scheelite lutetium orthovanadate, under biaxial strain of -3.6% in the (110) plane / r2SCAN meta-GGA / E(ε) − E(0): 22.42 meV/atom / average of the two in-plane principal stresses (tension taken as positive): -7.700 GPa
rock-salt tin monoselenide, under biaxial strain of +0.75% in the (111) plane / AM05 / E(ε) − E(0): 0.805 meV/atom / average of the two in-plane principal stresses (tension taken as positive): 0.598 GPa